triclinic LaLu₇Si₈O₂₈ (P1, No. 1) by hybrid DFT (HSE06) (remark: doubtful: it includes the strain energy of another functional's geometry) => Lu₂Si₂O₇–La₂Si₂O₇ mixing energy (P43212 endmembers as reference) 9.622 meV per atom